DFT results

With LAK on r²SCAN geometries, we obtain for an In atom (neighbours O at 2.03, 2.14 and 2.27 Å; H at 1.94 Å; nearest metal In at 2.99 Å; 1.79 Å from the defect) at an O vacancy holding one H (charge 0; as H on metal; the missing O was bonded to 2 In and 2 Zn; nearest metals In at 1.8 Å, In at 2.2 Å, Zn at 2.3 Å, Zn at 2.5 Å and Ga at 4.0 Å) in reduced-density amorphous InGaZnO₄ (ρ = 5.24 g cm⁻³) (remark: not checked against measurements; a learned potential made the glass; the isotropic part lacks core polarization; this form is never the stable one in HSE06) an isotropic hyperfine parameter a for In-115 of 877 MHz, a ¹¹⁵In A-tensor principal value (smallest by absolute value) of 841 MHz, a second-strongest principal hyperfine coupling to the indium-115 nucleus of 855 MHz and a ¹¹⁵In A-tensor principal value (largest by absolute value) of 935 MHz.